Relaxed structures from a DFT study of S on O's site near the interface of amorphous HfO2 on monolayer WS2

They can include metastable forms and reference structures, such as a clean host or a free molecule. Learned potentials proposed many of the starting structures, and made any amorphous part.

A periodic cell (H16Hf92O191S65W32), relaxed in HSE06+D3(BJ):
396
Lattice="12.6809 10.9819 0 -12.6808 10.9819 0 0 0 19.6542" pbc="T T T"
S 1.2 1.417 1.486
S -3.53 4.15 1.527
S -0.373 4.156 1.506
S 2.785 4.166 1.498
S -5.126 6.904 1.498
S -1.95 6.897 1.493
S 1.219 6.911 1.494
S 4.375 6.926 1.515
S 7.56 6.912 1.496
S -9.874 9.651 1.476
S -6.712 9.659 1.503
S -3.534 9.675 1.518
S -0.353 9.669 1.492
S 2.813 9.671 1.512
S 5.967 9.668 1.534
S 9.143 9.676 1.523
S -8.302 12.402 1.464
S -5.12 12.401 1.488
S -1.935 12.409 1.543
S 1.222 12.398 1.534
S 4.38 12.402 1.531
S 7.551 12.401 1.519
S 10.728 12.409 1.537
S -6.702 15.145 1.484
S -3.516 15.131 1.52
S -0.355 15.129 1.527
S 2.796 15.131 1.544
S 5.966 15.134 1.519
S -1.944 17.873 1.494
S 1.223 17.875 1.501
S 4.372 17.889 1.521
S -0.361 20.642 1.478
W -0.361 5.991 3.048
W 5.971 5.992 3.041
W -8.296 8.747 3.047
W -5.136 8.736 3.042
W -1.935 8.733 3.033
W 1.224 8.736 3.045
W -9.889 11.488 3.02
W -6.719 11.492 3.037
W -8.298 14.231 3.02
W -5.127 14.228 3.042
W -3.541 16.974 3.047
W -1.935 19.712 3.031
W 1.223 19.717 3.03
W -0.362 0.491 3.054
W 1.214 3.241 3.055
W -1.945 3.256 3.083
W -6.709 5.995 3.057
W -3.542 5.995 3.052
W 2.801 5.992 3.05
W 4.387 8.743 3.071
W 7.55 8.733 3.055
W -3.548 11.495 3.058
W -0.357 11.472 3.079
W 2.8 11.486 3.087
W 5.969 11.488 3.081
W 9.136 11.493 3.072
W -1.943 14.237 3.09
W 1.218 14.222 3.098
W 4.389 14.228 3.084
W 7.555 14.232 3.068
W -0.359 16.972 3.059
W 2.802 16.974 3.071
S 1.218 1.402 4.59
S -3.541 4.176 4.621
S -0.35 4.176 4.614
S 2.816 4.156 4.595
S -5.126 6.919 4.599
S -1.954 6.909 4.587
S 1.227 6.905 4.6
S 4.392 6.898 4.602
S 7.553 6.903 4.596
S -3.539 9.631 4.562
S -0.356 9.623 4.589
S 2.797 9.641 4.62
S 5.978 9.647 4.628
S 9.153 9.625 4.572
S -9.882 9.665 4.585
S -6.713 9.666 4.601
S -8.319 12.41 4.553
S -5.145 12.403 4.598
S -1.968 12.386 4.626
S 1.21 12.383 4.638
S 4.388 12.399 4.638
S 7.552 12.407 4.629
S 10.729 12.389 4.622
S -6.719 15.142 4.585
S -3.555 15.152 4.612
S -0.362 15.164 4.635
S 2.814 15.152 4.638
S 5.978 15.159 4.617
S -1.959 17.89 4.587
S 1.224 17.903 4.607
S 4.394 17.905 4.606
S -0.35 20.612 4.576
H -3.715 10.106 6.695
H 9.009 10.105 6.713
H -1.384 7.419 6.979
H -1.44 18.319 7.007
H -3.695 3.397 7.178
O -10.298 12.911 7.219
H -3.593 14.434 7.189
O -0.744 10.633 7.281
O 11.875 10.627 7.296
O 2.506 13.018 7.264
O -0.615 13.526 7.35
O -0.635 2.561 7.36
O -0.517 7.497 7.385
O -3.501 10.738 7.384
O 9.14 10.776 7.386
S -7.301 12.056 7.409
H 6.312 16.364 7.405
O -0.57 18.437 7.398
H 6.323 5.499 7.474
O -5.899 6.22 7.525
Hf -1.927 12.126 7.549
O 1.617 4.744 7.645
O 6.804 6.338 7.566
Hf 10.722 12.16 7.573
O 3.663 17.516 7.638
O 3.649 6.62 7.671
O 1.599 15.71 7.651
O 5.353 14.825 7.818
O -10.836 9.653 7.905
O 4.324 9.79 7.855
O -3.713 13.842 7.945
O 8.929 13.791 7.944
O -7.252 14.987 7.936
O -8.432 9.703 8.001
O 1.929 9.771 7.998
Hf 1.044 2.844 8.348
Hf 3.636 4.741 8.34
Hf -9.769 11.348 8.285
O 5.195 12.06 8.295
Hf 3.608 15.639 8.303
O -1.642 4.977 8.373
Hf -0.001 9.263 8.444
Hf 3.116 11.499 8.356
Hf 1.038 13.812 8.368
O -1.649 15.946 8.376
Hf -0.091 20.212 8.428
O -5.065 8.876 8.513
O 7.582 8.964 8.537
Hf 0.129 5.807 8.596
Hf 0.122 16.767 8.613
Hf 3.268 8.222 8.664
Hf 6.61 13.553 8.698
Hf -5.883 13.706 8.668
Hf 3.247 19.08 8.677
Hf -6.639 10.09 8.81
Hf 5.992 10.186 8.886
O 1.309 7.508 9.091
O 1.293 18.448 9.103
O 1.008 1.081 9.304
Hf -5.46 6.912 9.27
Hf 7.246 7.012 9.316
O -5.17 11.606 9.29
O 7.507 11.64 9.297
O 1.063 12.077 9.328
O -1.938 8.827 9.444
Hf -3.553 10.021 9.434
Hf 9.099 10.052 9.45
O -2.197 11.681 9.45
O -3.525 6.418 9.455
O 10.459 11.698 9.471
O -3.506 17.437 9.471
O -1.972 19.822 9.454
O 2.974 3.209 9.592
Hf -3.043 4.394 9.638
O -7.346 7.939 9.582
O 5.322 8.068 9.603
O 2.987 14.146 9.628
O 7.495 15.41 9.598
O -5.134 15.483 9.619
Hf -3.019 15.402 9.682
O 0.592 4.246 9.932
O 0.593 15.216 9.936
O 3.715 5.543 10.218
O 3.725 16.497 10.181
O -9.548 11.148 10.296
O 0.476 9.686 10.395
O 3.187 11.152 10.357
O 0.463 20.66 10.358
O -0.464 6.53 10.479
O -6.675 13.529 10.469
O -0.469 17.514 10.496
O -1.556 3.18 10.617
O 5.974 13.521 10.561
O -1.544 14.174 10.644
O -6.934 10.561 10.71
O 3.077 8.287 10.784
O 5.806 10.549 10.819
O 3.09 19.225 10.787
O -4.186 8.527 10.895
O 8.467 8.529 10.906
Hf -2.436 7.336 10.975
O -4.111 13.617 10.96
O 8.561 13.627 11.043
Hf -2.438 18.332 10.998
O 6.497 6.211 11.145
O -6.137 6.192 11.16
Hf 0.905 7.919 11.216
Hf -11.514 11.492 11.207
Hf 1.191 11.492 11.223
Hf 0.902 18.914 11.212
Hf 4.633 6.982 11.329
O -3.778 10.914 11.337
Hf -2.359 12.534 11.331
Hf 4.659 17.894 11.34
O -2.401 5.327 11.412
O 8.883 10.921 11.358
Hf -5.582 12.007 11.377
Hf 10.312 12.544 11.357
O -2.39 16.324 11.442
Hf 2.954 3.978 11.471
Hf 7.107 12.034 11.473
Hf 2.979 14.945 11.491
Hf -5.828 15.122 11.596
Hf 6.884 15.128 11.608
Hf -0.463 4.66 11.664
Hf -0.447 15.648 11.691
Hf -8.643 10.162 11.819
Hf 4.058 10.194 11.904
O 1.529 5.419 11.998
O 1.555 16.376 12.005
O 1.803 2.286 12.111
O 1.825 13.264 12.137
O -0.633 0.747 12.221
O -1.007 8.245 12.16
O -0.621 11.736 12.212
O -1.005 19.242 12.172
O -7.779 15.173 12.313
O 4.919 15.25 12.318
O -7.441 8.587 12.48
O 5.226 8.593 12.536
O -10.603 10.209 12.482
O 2.102 10.242 12.532
Hf -4.368 9.293 12.788
Hf 8.29 9.29 12.812
O -3.357 7.39 13.035
O -8.126 11.586 13.016
O -5.778 13.385 13.019
O -3.367 18.373 13.036
O -4.451 4.674 13.091
O 1.564 7.876 13.066
O -5.559 10.839 13.134
O 4.595 11.629 13.068
O 6.895 13.411 13.084
O -4.469 15.643 13.058
O 1.554 18.838 13.061
O 3.798 6.509 13.168
O 7.161 10.867 13.227
O 3.809 17.517 13.211
O -2.845 12.68 13.305
O 9.836 12.679 13.336
O -0.343 3.579 13.401
O -0.333 14.548 13.409
O -2.686 9.833 13.559
O 9.988 9.818 13.562
O 2.802 4.017 13.703
O -0.449 6.154 13.708
O 2.833 14.99 13.715
O -0.456 17.116 13.676
Hf 1.814 6.064 14.019
Hf 1.832 17.038 14.027
Hf -1.583 7.948 14.091
Hf -1.586 18.914 14.102
Hf 1.353 2.587 14.163
O 6.059 5.938 14.222
Hf 11.211 11.334 14.167
Hf -1.463 11.352 14.157
Hf 1.375 13.57 14.182
O -6.616 5.976 14.251
Hf -7.598 7.783 14.345
Hf -4.112 13.987 14.299
Hf 8.578 14.002 14.333
Hf -4.577 6.291 14.443
Hf 5.05 7.723 14.372
O -5.446 8.319 14.416
O 7.212 8.302 14.424
Hf 1.645 9.444 14.423
Hf -6.762 11.864 14.409
Hf -4.59 17.257 14.428
Hf 1.639 20.416 14.396
Hf 4.661 4.467 14.459
Hf 5.936 11.883 14.491
Hf 4.679 15.473 14.492
O -0.385 9.603 14.554
O -0.394 20.561 14.578
O -10.945 11.507 14.676
O 1.761 11.517 14.715
O -9.094 9.09 14.856
O 3.598 9.085 14.878
O -7.856 13.475 15.133
Hf -1.072 4.782 15.222
O -2.632 6.185 15.184
O 4.833 13.497 15.18
Hf -1.078 15.751 15.196
O -2.647 17.146 15.165
O -0.204 1.747 15.372
O 0.982 4.548 15.357
O 1.373 7.531 15.408
O -0.193 12.734 15.377
O 0.978 15.527 15.352
O 1.395 18.506 15.401
O -2.452 3.272 15.497
O 3.476 5.837 15.497
O -5.131 12.749 15.526
O -2.459 14.244 15.472
O -4.826 15.503 15.534
O 3.442 16.764 15.535
O -4.82 4.544 15.56
O -6.932 10.283 15.633
O 7.56 12.777 15.582
O 5.743 10.303 15.707
O -2.452 11.521 15.834
O 10.22 11.511 15.841
O -2.65 8.703 15.911
O 9.977 8.696 15.912
O 2.303 2.575 16.121
O 2.308 13.57 16.15
O -7.415 7.808 16.384
O 5.283 7.799 16.396
O -0.661 17.518 16.438
O -0.641 6.493 16.509
O 7.885 6.927 16.505
O -4.791 6.96 16.522
Hf -5.595 8.91 16.599
Hf 7.106 8.894 16.616
O -7.359 15.477 16.609
O 5.329 15.5 16.643
O -11.001 9.658 16.662
O 1.693 9.665 16.679
Hf -11.361 11.688 16.728
Hf 1.33 11.699 16.754
Hf -8.768 9.489 16.865
Hf 3.934 9.501 16.883
Hf -1.415 2.071 17.066
Hf -1.417 13.064 17.059
Hf -8.404 13.417 17.1
Hf 4.274 13.441 17.139
Hf -2.471 18.082 17.143
O -0.802 4.051 17.196
Hf -2.443 7.116 17.16
O -4.556 10.502 17.176
O 8.114 10.517 17.199
O -0.816 15.057 17.179
Hf 1.274 3.962 17.32
Hf 0.886 7.707 17.289
O -9.304 11.5 17.306
O 3.383 11.511 17.34
Hf 1.264 14.962 17.323
Hf -5.446 16.038 17.348
Hf 0.862 18.696 17.271
Hf -5.436 5.083 17.372
Hf -2.365 10.178 17.376
Hf 10.294 10.172 17.38
O -0.567 11.112 17.445
O 12.105 11.096 17.438
Hf 3.843 5.967 17.474
Hf -4.893 12.521 17.496
Hf 7.782 12.537 17.549
Hf 3.835 16.957 17.491
O 3.104 7.897 17.83
O 3.091 18.885 17.832
O 1.697 5.895 17.887
O -6.836 12.519 17.914
O 1.66 16.896 17.891
O 0.603 2.188 18.031
O -0.988 8.457 17.966
O 5.838 12.553 17.962
O 0.587 13.196 18.04
O -1.031 19.423 17.965
O 3.3 3.966 18.059
O -7.012 9.498 18.136
O -4.833 14.398 18.147
O 3.286 14.975 18.09
O 5.691 9.434 18.174
O -2.904 12.252 18.203
O 9.779 12.25 18.219
O 7.856 14.422 18.175
O -3.468 5.659 18.261
O -3.601 8.527 18.315
O 9.014 8.503 18.288
O -3.485 16.625 18.253
O 5.702 6.062 18.544
H 5.877 10.303 18.548
H -6.846 10.395 18.456
O -6.977 6.091 18.554
H -3.1 4.87 18.661
H -3.115 15.842 18.665
H -6.811 6.845 19.123
H 5.87 6.832 19.092
H 8.898 8.373 19.23
H -3.68 8.409 19.262
